{"compound": "RuPt2O6", "space_group": "P-31m, #162", "method": "optB88-vdW", "net moment [μB/atom]": 0.20}
{"compound": "ErSnGe", "space_group": "Cmcm, #63", "method": "HSE06", "net moment [μB/atom]": 1.01}
{"compound": "thulium monosulfide", "space_group": "Fm-3m, #225", "method": "SOGGA", "net moment [μB/atom]": 0.59}
{"compound": "WMoVSe6", "space_group": "Cm, #8", "system": "sheet, 1 layer", "method": "LDA", "net moment [μB/atom]": 0.08}